crystal & symmetry & method & volume [Å³/atom] \\
\hline
technetium carbide Tc$_{4}$C & #164 & r2SCAN+rVV10 & 12.5 \\